When ordered Sn$_{0.375}$Ge$_{0.625}$Se in Cm, No. 8 is calculated with LDA (remark: doubtful: it includes the strain energy of another functional's geometry), the mixing energy relative to SnSe and GeSe in the Pnma structure is 5.399 meV atom⁻¹.